| formula | symmetry | case | functional | formation enthalpy [eV/atom] |
|---|---|---|---|---|
| Ni2GaSi3H | Aem2, No. 39 | without spin polarization | DFT-r2SCAN | -0.1 |
| Sr24MnNbW6N32 | Cm, No. 8 | without spin polarization | r2SCANh | -1.0 |
| FeRuAl2 | Fm-3m | - | DFT-r2SCAN | -0.5 |
| La2SiO2N2 | Pnma, No. 62 | - | DFT-r2SCAN | -2.5 |
| Nb3Ir4Al2Sb3 | P-43m, No. 215 | - | r2SCAN+rVV10 | -0.7 |
| MoSi2-type OsAl2 | - | - | r2SCAN+rVV10 | -0.6 |
| Hf | Fm-3m | - | DFT-r2SCAN | 0.1 |
| Ti2Cd2N | P-3m1, No. 164 | - | DFT-r2SCAN | -0.9 |
| MoSn15Ge32Si16 | P-4, No. 81 | - | DFT-r2SCAN | 0.1 |
| CsMo14Bi4 | P4/mmm, No. 123 | - | DFT-r2SCAN | 0.1 |
| Sm3IrIn5 | P321 | - | DFT-r2SCAN | -0.6 |
| BaPt2Zn2 | I4/mmm, No. 139 | - | DFT-r2SCAN | -0.7 |
| Y3Ni2ZnN | Fd-3m | - | DFT-r2SCAN | -0.8 |
| In5Zr8N11 | P-3m1, No. 164 | - | DFT-r2SCAN | -1.3 |
| YIrSi | P213, No. 198 | - | DFT-r2SCAN | -1.1 |
| Sc2NiAs | Pmmn | - | DFT-r2SCAN | -1.0 |
| HgZnSeS | R3m, No. 160 | - | HSE06+D3 | -0.6 |
| Ag32OsO2(N2SO2)7N2 | P1, No. 1 | - | r2SCANh | 0.0 |
| LiSbSeS | Pnma | - | r2SCAN+rVV10 | -0.8 |
| Ba3Ta2O8 | R-3m, No. 166 | - | DFT-r2SCAN | -3.2 |
| SrNiO2 | Pmmn, No. 59 | - | r2SCAN+U | -2.1 |
| Mg3ZnO4 | Pmn21, No. 31 | - | DFT-r2SCAN | -2.6 |
| HfZr7Si10Se2 | Amm2 | - | DFT-r2SCAN | -0.9 |
| Rh6CuIn5 | C2/m, No. 12 | - | DFT-PBEsol | -0.4 |